When MoTi₄W₃Si₈ in Pm is calculated with DFT (PBEsol), the formation energy is -0.47 eV per atom.
We ran DFT-LDA on TaW2MoSe8 in Pmm2 (remark: doubtful: it includes the strain energy of another functional's geometry) and found that its formation energy is -0.68 eV per atom.
We ran r2SCAN meta-GGA on PbSrHf2O6 in P4/mmm (remark: doubtful: it includes the strain energy of another functional's geometry) and found that its formation energy is -3.28 eV per atom.
We ran DFT (PBEsol) on FeNi in Pm-3m and found that its formation energy is 0.11 eV per atom.
We ran optB86b-vdW on CoMn in P-6m2 and found that its formation energy is -0.02 eV per atom.
We ran r2SCAN meta-GGA on Pb₃SeO₆ in Cmcm (remark: doubtful: it includes the strain energy of another functional's geometry) and found that its formation energy is -1.16 eV per atom.
When CO₂ in P6₂22 is calculated with PW91, the formation energy is -0.60 eV per atom.
When SnZnSSe in R3m is calculated with DFT (PBE) (remark: doubtful: it includes the strain energy of another functional's geometry), the formation energy is -0.43 eV per atom.
We ran SevenNet-0 (machine-learned potential) on Cs₆O₂BrI in P4/mmm and found that its formation energy is -1.30 eV per atom.
We ran DFT (PBEsol) on Ta2Ru2PtCo3 in C2/m and found that its formation energy is -0.29 eV per atom.
We ran WC on MoHfN in P3m1 (remark: doubtful: it includes the strain energy of another functional's geometry) and found that its formation energy is -0.90 eV per atom.
We ran DFT (PBEsol) on Mg2WB6 in P6/mmm and found that its formation energy is -0.22 eV per atom.
We ran PET-MAD-S 1.6+D3(BJ) (machine-learned potential) on BiAsSeTe2 in R3m and found that its formation energy is -0.19 eV per atom.
When MgCu₃PdV₃ in P4mm is calculated with SCAN (remark: doubtful: it includes the strain energy of another functional's geometry), the formation energy is 0.04 eV per atom.
When fluorite-type Ga₂Pt in Fm-3m is calculated with DFT (PBE), the formation energy is -0.57 eV per atom.
We ran SevenNet-l3i5 (machine-learned potential) on Al₂AgCo in P4/mmm and found that its formation energy is -0.42 eV per atom.